Calculated properties

cubic GaP (gallium phosphide) (F$\bar{4}$3m), primary Ga recoil, bonded to 4 P, 144-atom cell at 0 K, kicked along [-1 1 0.2], 43° from pointing at a bonded neighbour, on a line that passes 0.5 Å from the Ga atom 3.8 Å ahead, one trajectory after a recoil of 13.1 eV / r²SCAN molecular dynamics / PKA displacement magnitude Δr(t = 6.77 fs): 0.40 Å / PKA displacement magnitude Δr(t = 8.7 fs): 0.52 Å / PKA displacement magnitude Δr(t = 12.68 fs): 0.74 Å / PKA displacement magnitude Δr(t = 19.11 fs): 1.07 Å / PKA displacement magnitude Δr(t = 26.09 fs): 1.39 Å / PKA displacement magnitude Δr(t = 39.08 fs): 1.93 Å
Ir(CH2CHCHCH2)Cp/CH$_3$CH$_2$OH thermal ALD process for Ir on Ir(111), doses: 10 Pa for 2 s then 100 Pa for 10 s, with 5 s purges / a mean-field microkinetic model on RPBE//rev-vdW-DF2 (worse than guessing on published processes) (remark: this model missed its lab check; the model has no sink for the precursor's carbon, so any that stays limits growth; no growth of Ir, with solid C favoured; that may be false, as this functional puts deposition too far uphill) / net Ir deposition per ALD cycle at 400 °C: 0.00 atoms/nm²
orthorhombic HfO$_2$ (hafnium oxide) (Pca2$_1$), pair made of Sc at the Hf position and Ta at the Hf position ($\mathrm{Sc_{Hf}}$–$\mathrm{Ta_{Hf}}$), in its lowest form at each charge / HSE06 (remark: not checked against measurements) / change in defect formation energy at -1.5% volumetric strain under hydrostatic deformation, charge state 0: -66 meV / change in defect formation energy at +1.5% volumetric strain under hydrostatic deformation, charge state 0: 55 meV / ΔE$_{form}$ (-2% biaxial strain, (001) plane, q = 0): -160 meV / ΔE$_{form}$ (+2% biaxial strain, (001) plane, q = 0): 75 meV / change in defect formation energy at -1% strain under uniaxial stress along [100], charge state 0: -19 meV / change in defect formation energy at +1% strain under uniaxial stress along [100], charge state 0: 11 meV
F interstitial in an amorphous In-Ga mixed oxide (In:Ga = 1:1 by moles of metal), mean over sites / DD-PBE0 + transition-state theory with r²SCAN prefactors (remark: a learned potential made the glass; not checked against measurements; a lower hop is often missed; one hop doesn't show how mobile it is) / log10 of the lowest-barrier hop rate per second, charge -1, F moving to another site, at 100 °C: -0.8 / log10 of the lowest-barrier hop rate per second, charge -1, F moving to another site, at 250 °C: 3.1 / log10 of the lowest-barrier hop rate per second, charge -1, F moving to another site, at 400 °C: 5.2
amorphous In$_2$O$_3$ (a-In$_2$O$_3$), O atom (neighbours In at 2.08 Å (which has 5 O), In at 2.16 Å (5 O), In at 2.23 Å (5 O), In at 2.24 Å (4 O); 2.61 Å from the defect) at an O vacancy (charge 0; the missing O was bonded to 4 In; nearest metals In at 1.7 Å, In at 2.0 Å, In at 2.3 Å, In at 2.7 Å and In at 3.4 Å), 1 eV broadening, energy scale calibrated to ZnO's measured peak / LAK with a full core hole on r²SCAN geometries (remark: not checked against measurements; a learned potential made the glass) / X-ray absorption cross-section σ at O K-edge peak 1 of 4: 1.25 Mb / O K-edge XAS peak cross-section (peak 2 of 4): 0.50 Mb / σ$_{peak}$ (O K-edge XAS, peak 3 of 4): 0.68 Mb / σ$_{abs}$ at the 4th of 4 O K-edge maxima: 0.41 Mb
polar orthorhombic (Pca21) Hf0.5Zr0.5O2 with Ge on 3.12% of the cation sites and Ti on 3.12% of the cation sites, stress-free, one quasi-random Hf15Zr15GeTiO64 cell, uniform polarization reversal with the polar and spacer layers swapping roles / r²SCAN+rVV10 (remark: not checked against measurements) / energy of the polarization-reversed state with respect to the starting state, for a fixed dopant arrangement: -0.9 meV per formula unit / P$_{sp}$ (half the switching charge along c): 48.9 μC/cm²
S transport along the Σ9 (221) symmetric [1$\bar{1}$0]-tilt grain boundary in face-centered cubic Rh / RPBE (remark: the same calculation in r2SCAN missed its lab check) / activation enthalpy of diffusion in the [1$\bar{1}$0] direction, including any defect formation enthalpy: 0.66 eV / activation enthalpy of diffusion in the [11$\bar{4}$] direction, including any defect formation enthalpy: 2.31 eV
rhombohedral perovskite lanthanum aluminate, Co at the Al position ($\mathrm{Co_{Al}}$), in its lowest form at each charge / HSE06 (remark: rough, as the host's stress is far from linear; the supercell may bias an open shell's anisotropy; not checked against measurements) / strain derivative of the defect formation energy, dE_f/dε, for biaxial tension in the (001) plane, q = -1, E$_F$ at the VBM: -201 meV/% / strain derivative of the defect formation energy under uniaxial tension along [100], charge state -1, Fermi level at the VBM: -44 meV/%
gaseous Co(OSi(OH)3)Cp / PBE0-D3(BJ)//ωB97X-D3(BJ) / E(S = 1/2) − E(S = 3/2): 38.3 kJ/mol
second transition state in the aqueous oxidation of the Si-Si bond of SiHF2-SiH3 (a cluster model of silicon) by peracetic acid with HF, 3 further explicit waters, etchant at 1 mol/L, its parts already together, multistep oxidation; at this point: Si-O forms, Si-Si breaks, O-O breaks and H transfer / ωB97M-V/SMD//B3LYP-D4 / Si-Si WBO (bond to leaving group): 0.73 / central Si atomic charge (IAO): 1.40 e / leaving Si atom charge (IAO): 0.33 e
α-cristobalite SiO$_2$(101) with a single-silanol density of 4.9 nm⁻², reaction OH* + AcOH → OAc* + H2O (surface group's replacement), 1.63 nm² cell / rev-vdW-DF2//r²SCAN+rVV10 (remark: not checked against measurements) / reactant adsorption energy (negative if bound): -0.91 eV / ΔE$_{rxn}$ (separated reactants → separated products): 0.02 eV / E(adsorbed products before desorption) − E(separated reactants): -0.40 eV / desorption energy of the gaseous byproduct: 0.42 eV
zircon-type ZrSiO$_4$, Cr at the Si position ($\mathrm{Cr_{Si}}$), with the pure elements as reservoirs / rev-vdW-DF2 with HSE06 band edges (remark: not checked against measurements) / energy of defect formation with the Fermi level at the gap centre: 3.59 eV / favored charge state for the Fermi level at the gap center: 0.00 e
non-crystalline TiSi$_2$O$_6$, reaction Si-O + H2O → Si-OH + H-O of one molecule with one Si-O bond, at one 1.61 Å bond picked as typical, with the attacked Si bonded to 4 O, and the leaving O to 1 Si and 1 Ti at an angle of 139° to the bond / r²SCAN+rVV10 (remark: this method missed its lab check on reaction energies; a learned potential made the glass; other bonds change too; the search is unsure in glasses with a metal; the attacked bond doesn't fully break; counted from a lower form of the glass) / Δ$_r$E relative to the infinitely separated molecule and glass, negative if exoergic: 0.13 eV
Al(CH$_3$)Cl$_2$* on Co(0001) / optB88-vdW//rev-vdW-DF2 (remark: the same calculation in rev-vdW-DF2 missed its lab check on binding energies; a bond is so stretched that an adsorbate may be little more than its pieces; some starts fell apart, so it may be short-lived) / Gibbs adsorption energy within the harmonic approximation at 200 °C and 10 Pa: -0.52 eV / Gibbs adsorption energy within the harmonic approximation at 300 °C and 10 Pa: -0.27 eV / Gibbs adsorption energy within the harmonic approximation at 400 °C and 10 Pa: -0.02 eV
gaseous MoBr3, name: molybdenum tribromide / binary-encounter-Bethe (BEB) theory on G0W0 levels//ωB97X-D3(BJ) (remark: not checked against measurements) / electron-impact ionization rate constant (Maxwellian EEDF, T$_e$ = 2 eV): 6.5e-16 m³/s / electron-impact ionization rate constant (Maxwellian EEDF, T$_e$ = 3 eV): 5.2e-15 m³/s / electron-impact ionization rate constant (Maxwellian EEDF, T$_e$ = 5 eV): 3.1e-14 m³/s / electron-impact ionization rate constant (Maxwellian EEDF, T$_e$ = 10 eV): 1.5e-13 m³/s
rutile titanium dioxide, Ti vacancy ($\mathrm{V_{Ti}}$), net spin 1 μB at charge -1 and 0 μB at charge -2, in a metastable form at charge -2 / HSE06 (remark: one charge is never the lowest (negative U); depends on the cell's size) / (-/2-) level relative to the valence band maximum: 1.71 eV / (-/2-) level's depth below the conduction band minimum: 1.71 eV
TiN(001)/a-SiO$_2$/TiN(001) stack with 1.7 extra O atoms per nm², O atom (bonded to 2 Si at 1.62 to 1.65 Å with an angle of 127°; 2.8 Å from the defect's centre; 4.3 Å into the amorphous SiO2 from the electrode's outer plane) at N on O's site (1.9 Å into the amorphous SiO2 from the electrode's outer plane) in a stack / PBEsol ΔSCF on r²SCAN geometries (remark: atoms' shifts narrowly missed their lab check; one small model of the interface; the oxide's binding energies are probably too high) / O 1s CEBE (zero at E$_F$, scale calibrated to one measured line): 532.44 eV
the gas-phase oxidative addition RhCl(PF3) + HF → RhHClF(PF3) / ωB97X-D3(BJ) / Rh Hirshfeld charge (product): 0.42 e
the gas-phase ligand exchange RhH(CO)4 + SiH3N(CH3)2 → Rh(N(CH3)2)(CO)4 + SiH4 / PBE0-D3(BJ)//ωB97X-D3(BJ) (remark: not checked against measurements) / reaction enthalpy ΔH$_r$ (298 K): 145.9 kJ/mol
4H-silicon carbide (P6$_3$mc), pair made of vanadium at the Si position and a C vacancy, on the hexagonal site of C and the quasi-cubic site of Si, net spin 1 μB at charge +2 and 2 μB at charge +1, in a metastable form at charge +1 / DD-r²SCAN + one-dimensional multiphonon theory with HSE06 coupling (remark: such values missed their lab check badly, and real capture can be far faster) / hole-capture cross section of the +1 charge state at 300 K, direct multiphonon process: 8.5e-18 cm²
calcium-doped Hf$_{0.75}$Zr$_{0.25}$O$_2$ in the polar Pca2_1 phase, Ca on 3.12% of cation sites with compensating V_O on 1.56% of O sites, stress-free, one quasi-random Hf23Zr8CaO63 cell, single domain, axis 1 the long one and 3 along the polarization as counted from fluorite / HSE06 (remark: not checked against measurements) / elastic stiffness coefficient c11 (Voigt notation): 361 GPa / elastic stiffness coefficient c22 (Voigt notation): 401 GPa / elastic stiffness coefficient c33 (Voigt notation): 400 GPa / elastic stiffness coefficient c23 (Voigt notation): 130 GPa / elastic stiffness coefficient c13 (Voigt notation): 107 GPa / elastic stiffness coefficient c12 (Voigt notation): 140 GPa
reaction Al(Me-amd)I* → AlI* + Me-amd* on Al-terminated NiAl(100), Me-amd: N,N'-dimethylacetamidinate / r²SCAN+rVV10//rev-vdW-DF2 (remark: this method puts whole depositions too far uphill) / ΔE of reaction with adsorbates at infinite separation: -0.04 eV
GaAs (gallium arsenide), Co at the Ga position ($\mathrm{Co_{Ga}}$), charge -1, spin 3/2, about Td symmetry, nucleus: Ga with 4 As at 2.43 to 2.46 Å, 3.98 Å from the atom with the most spin, mean of 12 alike / r²SCAN on HSE06 geometries / net unpaired spin inside the atomic Voronoi polyhedron: 0.011 electrons
zinc-doped Hf$_{0.5}$Zr$_{0.5}$O$_2$ in the polar Pca2_1 phase, Zn on 3.12% of cation sites with compensating V_O on 1.56% of O sites, (111) film at -2% biaxial strain, one quasi-random Zr16Hf15ZnO63 cell, uniform polarization reversal with the polar and spacer layers swapping roles / r²SCAN+rVV10 / volume per cation site at the transition state: 33.32 Å³ / computed energy gap (at the transition state): 4.17 eV